According to r2SCAN on r2SCAN+rVV10 geometries, 2H-MoSe2 (P63/mmc) with As on 1.56% of the Se sites (5.0×10²⁰ cm⁻³) (bulk layered crystal, periodic array of neutral dopants, at the undoped r2SCAN+rVV10 lattice, no spin-orbit coupling) (remark: not checked against measurements) has a relative band velocity at EF (doped/undoped, with the dopant-array band-folding correction) of 0.92, an unfolded spectral weight at the Fermi level of 76 %, an As-derived fraction of the band at the Fermi level EF of 4.8 % and a wavefunction weight of the undoped band on the replaced atom at kF of 0.5 %. According to r2SCAN + T-matrix and Boltzmann transport, N at the O position in monoclinic ZrO₂ (threefold O site, charge -1, no free-carrier scattering, 1e20 defects/cm³, averaged over directions) (remark: this method missed its lab check on dopants that give free carriers; the defect's scattering is probably a little low; the host's anharmonic force constants fit less well than usual) has a lattice thermal conductivity reduction at room temperature of 2.0 % and an additional thermal resistivity at room temperature of 1.9 m K/kW. At the DD-RSH-CAM + a hydrogenic model with r2SCAN's band mass level, a Na interstitial defect in In₃AlAs₄ (space group P-43m) (an ordered alloy) (remark: a lower state may be missing; spin-orbit coupling matters here, and is left out; this method missed its lab check) shows a (+/0) thermodynamic transition level above the valence band edge of 1.15 eV and a (+/0) thermodynamic transition level below the conduction band edge of 0.00 eV. According to r2SCAN meta-GGA, an O atom (bonded to 4 In; 3.81 Å from the defect) at interstitial H (charge +1; as a hydroxyl; nearest metals In at 2.6 Å, In at 2.7 Å, In at 2.8 Å, Ga at 2.9 Å and In at 3.5 Å) in a-In-Ga-O (cation ratio In:Ga = 3:1) (remark: not checked against measurements; a learned potential made the glass; without the cell's charged background, about 0.2 eV higher per unit of positive charge; with the core hole its sign may differ) has an initial-state contribution to the O 1s binding energy shift from the average over O atoms in the defect-free film of 0.08 eV and an initial-state ΔBE(O 1s) vs. the same atom without the defect of 0.30 eV. According to HSE06 hybrid DFT, Cr on In's site in bixbyite In2O3 (space group Ia-3) (on the In site with 6 O neighbours at a mean 2.19 Å, net spin 1 μB at charge +2 and 2 μB at charge +1) (remark: such values missed their lab check) has a lattice relaxation energy in charge state +2, starting from the relaxed structure of charge state +1 of 1.06 eV, a Huang–Rhys factor on the q = +2 potential energy surface, starting from the q = +1 structure of 27, a ħΩ (charge +2, +2/+1 configuration coordinate) of 35 meV, a lattice relaxation energy in charge state +1, starting from the relaxed structure of charge state +2 of 1.25 eV, a Huang–Rhys factor on the q = +1 potential energy surface, starting from the q = +2 structure of 35 and a ħΩ (charge +1, +2/+1 configuration coordinate) of 32 meV. According to rev-vdW-DF2//r2SCAN+rVV10, the reaction La* + 3 Cl* + NH3(g) → La vacancy + LaCl3(NH3)(g) at a top La atom (originally bonded to 8 Cl) on (10-10) LaCl₃ (1.96 nm² cell) (remark: not checked against measurements) has an overall energy of reaction per atom etched of 3.31 eV. According to harmonic transition-state theory on optB88-vdW//rev-vdW-DF2, the SiClOH* ⟶ OH* + SiCl* dissociation on the mixed Ru/Si-terminated (110) facet of RuSi (CsCl type) (remark: the same calculation in rev-vdW-DF2 missed its lab check on barriers) has a 200 °C forward rate constant, log10(k/s⁻¹) of 0.4, a 300 °C forward rate constant, log10(k/s⁻¹) of 2.5, a 400 °C forward rate constant, log10(k/s⁻¹) of 3.9 and a log10 of the reverse rate coefficient in s⁻¹ per surface site at 300 °C, for unit coverages of the reacting species of 8.4. According to HSE06 on r2SCAN geometries, an In atom (bonded to 5 O; 3.21 Å from the defect) at an O vacancy holding one H (charge +1; as H on metal; the missing O was bonded to 2 In and 1 Ga; nearest metals In at 2.0 Å, Ga at 2.0 Å, In at 2.1 Å, Ga at 3.0 Å and In at 3.5 Å) in amorphous InGaZnO4 of low density (5.24 g/cm³) (remark: such values missed their lab check, which had only other elements; a learned potential made the glass) has a ¹¹⁵In nuclear quadrupole coupling constant (C_Q) of 231 MHz. At the HSE06 hybrid DFT level, a near-interface O vacancy in SiO₂/Si₃N₄ (1.4 Å into the amorphous SiO2 from interface 2, at a site bonded to 2 Si) (remark: one site in one model; the defect moves or rebonds away from this site) shows a net spin magnetic moment in charge state 0 of 0.00 Bohr magnetons and a shortest Si-Si distance across the vacancy in charge state 0 of 2.89 Å. According to RPBE//rev-vdW-DF2, splitting of CH₃C(CH)CH* into CH₃CCH* + CH* on the mixed aluminum/nickel-terminated NiAl(110) surface (remark: not checked against measurements) has a reaction energy at infinite separation of the adsorbed species of 0.08 eV. At the r2SCAN meta-GGA level, Ge-substituted In₂O₃ (Ia-3, 3.12% of In atoms replaced, dopant density 9.5×10²⁰ cm⁻³) (periodic array of neutral dopants, site beside 6 O, at the undoped r2SCAN lattice, site symmetry -3, no spin-orbit coupling) (remark: the same calculation in HSE06 missed its lab check; another form is close in energy, and other methods may prefer it) shows a Burstein–Moss shift of the undoped host at the same electron concentration in the rigid-band approximation of 1.221 eV, a rigid-band conductivity effective mass of the pure host at the same free-electron density of 0.389 m_0 and an unscreened plasma energy Ep for an equal density of conduction electrons in the frozen band structure of the undoped crystal of 1.84 eV. According to PBEsol on HSE06 geometries, an O vacancy in hafnon (HfSiO₄) (charge +1, spin 1/2, about Cs symmetry, nucleus: O with 1 Si at 1.66 Å and 2 Hf at 2.14 to 2.26 Å, 3.88 Å from the atom with the most spin) (remark: this charge is never the stable one; the sign means little, as η is near 1) has a ¹⁷O quadrupolar coupling constant CQ of 3.47 MHz. According to rev-vdW-DF2, a bilayer of MoSSe (S-Mo-Se from the bottom) sliding from AbA BaB to AbA CbC stacking (sites lettered from the bottom, anions in capitals) (remark: not checked against measurements) has a lattice parameter fixed to that of the isolated monolayer of 3.228 Å, a change in electrostatic potential difference across the slab (vacuum above minus vacuum below) of -22.2 mV and a magnitude of ΔP_2D/2 on switching (out-of-plane dipole per unit area) of 0.098 pC/m. At the PBE0-D3(BJ)//ωB97X-D3(BJ) level, the reaction CoI(CO)₃(g) + e⁻ → CoI(CO)₂⁻(g) + CO(g) (remark: not checked against measurements; a ground state's spin is unsure) shows a thermodynamic threshold (T = 0 K) of -0.82 eV. According to harmonic transition-state theory on r2SCAN+rVV10//rev-vdW-DF2, the TiCl₂* + H* → TiCl* + HCl* step on the (100) surface of TiN with mixed N/Ti termination (remark: the same calculation in rev-vdW-DF2 missed its lab check on barriers; the saddle is only one stage's, and another may be higher; freeing the products takes more than this barrier; DFT didn't follow the whole path; a reactant or product has no intact minimum) has a log10 of the forward rate constant in site⁻¹ s⁻¹ at 200 °C and unit coverages of -17.5, a log10 of the forward rate constant in site⁻¹ s⁻¹ at 300 °C and unit coverages of -11.9 and a log10 of the forward rate constant in site⁻¹ s⁻¹ at 400 °C and unit coverages of -7.9. According to r2SCAN meta-GGA, Bi on Si's site in β-Si3N4 (space group P63/m) (net spin 0 μB at charge +1 and 1 μB at charge 0) (remark: one charge is never the lowest (negative U); this method missed its lab check) has a (+/0) thermodynamic transition level above the valence band edge of 1.44 eV and a (+/0) thermodynamic transition level below the conduction band edge of 3.55 eV. At the ωB97X-D3(BJ) level, the protonolysis reaction TaCl₅ + (CH₃)₂NNH₂ → Ta(CH₃N(CH₃)NH)Cl₄ + HCl in the gas phase shows a reacting Ta-Cl bond length in reactant 1 of 2.27 Å, a MBO(Ta–Cl) for the reacting bond in the first reactant of 1.22, a first reactant's Hirshfeld charge on tantalum of 0.61 e, a H–N bond length (reacting bond, second reactant) of 1.01 Å and a Mayer bond index for the H-N bond that reacts in the second reactant of 0.99. According to HSE06+rVV10 on r2SCAN+rVV10 geometries, one Ag atom on suspended single-layer 1H-MoS₂ with two adjacent S2 double vacancies, each an empty column (remark: the same calculation in r2SCAN+rVV10 missed its lab check) has a saddle-point energy for passing through, measured from the free-atom limit of -0.25 eV and a transition-state energy for passing through the sheet, relative to an adatom on the pristine sheet of 0.47 eV. According to optB88-vdW//rev-vdW-DF2, CHC adsorbed on Al-terminated θ-CuAl₂(001) (1.46 nm² cell) (remark: not checked against measurements; the surface itself rearranges; may be far too high, as forms that rebuild the surface were set aside) has an adlayer formation energy per adsorbate at 8.2/nm², with gaseous CH₄ and H₂ as reference states of 3.39 eV and an adlayer formation energy per adsorbate at 9.6/nm², with gaseous CH₄ and H₂ as reference states of 3.48 eV. According to r2SCAN+rVV10 on rescaled r2SCAN geometries, a F interstitial defect in TiSi₂ (space group Fddd) (under 1 bar of F2, if no compound forms) (remark: not checked against measurements; beyond the dilute limit, so only a formal value) has a log10 of the equilibrium concentration of dissolved F in atoms per host atom at 100 °C of -1.4. At the DD-PBE0 level, Cl_O in amorphous In-Ga-Zn-O (In:Ga:Zn = 4:2:3) (at an O site originally bonded to In at 2.05 Å, In at 2.10 Å, In at 2.11 Å, Fermi level at the conduction band minimum, against ½Cl2 and ½O2) (remark: a learned potential made the glass; not checked against measurements; one site in one model; includes a lasting rearrangement of the glass) shows a defect formation energy, q = -1 of 3.00 eV. According to HSE06 + Boltzmann transport with a constant relaxation time, KCu4S3 (space group P4/mmm) (r2SCAN structure) (remark: the same calculation in r2SCAN missed its lab check on Hall coefficients for a constant mean free path; so anisotropic that a polycrystal's value can lie far from the mean) has a weak-field ordinary Hall coefficient at 295 K with the magnetic field along the a axis of 9.66 ×10⁻¹⁰ m³/C, a low-field ordinary Hall coefficient RH at 295 K for B ∥ c of 4.55 ×10⁻¹⁰ m³/C and a directionally averaged low-field Hall coefficient R0 at T = 295 K of 7.96 ×10⁻¹⁰ m³/C. At the rev-vdW-DF2//r2SCAN+rVV10 level, an inhibitor layer of ethanol (bound by EtOH + OH* → C2H5O* + H2O) on amorphous HfO2 with 6.7 OH per nm² (1.19 nm² cell) (remark: r2SCAN+rVV10 missed its lab check on layers' densities and losses; one patch of a glass that a learned potential made) shows a ΔE_rxn per added molecule, 5 → 5.9 nm⁻² of 0.09 eV and a ΔE_rxn per added molecule, 5.9 → 6.7 nm⁻² of 1.02 eV. At the r2SCAN meta-GGA level, an In atom (bonded to 5 O; 2.94 Å from the defect) at interstitial H (charge -1; as a hydroxyl; nearest metals Zn at 2.4 Å, Zn at 2.4 Å, In at 2.6 Å, In at 2.7 Å and In at 2.9 Å) in amorphous In-Ga-Zn oxide (In:Ga:Zn = 3:1:2) (remark: such values missed their lab check, which had only other elements; a learned potential made the glass; the structure isn't a minimum in HSE06; it may ionize in a larger cell; metals trap two of the electrons, and in HSE06 such forms are almost never as stable as charge +1; includes a lasting rearrangement of the glass) shows a ¹¹⁵In nuclear quadrupole coupling constant (C_Q) of -97 MHz and an EFG tensor asymmetry of 0.66. According to r2SCAN meta-GGA, P at the N position in AlN (in its lowest form at each charge) (remark: not checked against measurements) has a relaxation volume (charge state +1, electron reservoir at the VBM) of 14.6 Å^3, a trace of the relaxation volume tensor for q = +1, EF at the CBM of 21.3 Å^3, a strain derivative of the defect formation energy, dE_f/dε, for biaxial tension in the (001) plane, q = +1, EF at the VBM of -281 meV/% and a first derivative of the defect formation energy with respect to tensile strain, [100] uniaxial stress, q = +1, Fermi level pinned at the top of the valence band of -100 meV/%. At the r2SCAN+rVV10 level, AlMeCl2 adsorbed on α-cristobalite SiO2(101) with 4.9 single silanols per nm² (coverage 0.61 per nm², intact) shows an E_def(surface) of 0.44 eV, an energy cost of distorting the adsorbate from its free geometry to its adsorbed geometry of 0.38 eV, an interaction energy of the deformed adsorbate and surface of -2.44 eV and an Ec^nl contribution to E_ads of -0.24 eV. According to harmonic transition-state theory on r2SCAN+rVV10//rev-vdW-DF2, the surface reaction CH₃CHCHC_ads → CH₃CCHC_ads + H_ads on single-crystal Ru(10-11) (remark: the same calculation in rev-vdW-DF2 missed its lab check on barriers) has a 200 °C forward rate constant, log10(k/s⁻¹) of 11.6, a 300 °C forward rate constant, log10(k/s⁻¹) of 11.8, a 400 °C forward rate constant, log10(k/s⁻¹) of 12.0 and a log10 of the reverse rate coefficient in s⁻¹ per surface site at 300 °C, for unit coverages of the reacting species of 6.7. According to ωB97X-D3(BJ), the post-reactive complex in the gas-phase abstraction reaction of H atoms with TiBr₄ to give TiBr₃ and HBr (doublet) has a ΔS with respect to the free reactants at 298 K and 1 bar of -63.2 J/(mol K), a Hirshfeld charge of the first reactant fragment of -0.14 e and a fragment spin population of reactant 1 of 0.99. At the scalar-relativistic Hartree-Fock level, an isolated O⁰–W⁰ atom pair (lowest electronic state found, classical scattering by the repulsive part of the potential, by centre-of-mass energy) (remark: not checked against measurements) shows a momentum-transfer cross section at 100 eV of 2.76 Å², a momentum-transfer cross section at 300 eV of 1.74 Å², a momentum-transfer cross section at 1000 eV of 0.917 Å² and a momentum-transfer cross section at 3000 eV of 0.446 Å². At the r2SCAN ΔSCF level, a Ga atom (with a share of the trapped electrons; neighbours O at 1.86, 1.88 and 2.01 Å; nearest metal In at 2.70 Å; 1.6 Å from the defect) at an O vacancy (charge 0; the missing O was bonded to 1 In and 2 Ga; nearest metals Ga at 1.6 Å, In at 1.6 Å, Ga at 2.7 Å, Ga at 3.0 Å and In at 3.2 Å) in a-In-Ga-O (cation ratio In:Ga = 1:1) (remark: not checked against measurements; a learned potential made the glass) shows a Ga 2p XPS binding energy shift vs. the mean over Ga atoms in the defect-free film of -1.03 eV. According to r2SCAN meta-GGA, Al migration by the vacancy mechanism in TaB2 (space group P6/mmm) (on Ta's site, paired with a vacancy of Ta) has a Bader charge of Al in the lowest-energy configuration of 2.45 e, a magnetic moment of Al in the lowest-energy state of 0.0 Bohr magnetons, a defect-induced volume change upon relaxation, lowest-energy state of -6.4 Å^3, a shortest Al-B distance in the lowest-energy state of 2.40 Å and a shortest Al-Ta distance in the lowest-energy state of 3.09 Å. At the r2SCAN+rVV10 level, boron-doped wurtzite GaN (2.08% of cation sites) (stress-free, one quasi-random Ga47BN48 cell, uniform polarization reversal through the layered hexagonal structure) (remark: not checked against measurements) shows a switching barrier Eb of 481.3 meV per formula unit and a ΔE between final and initial polarization states, E_final − E_initial, with dopants kept on their original sites of 0.0 meV per formula unit.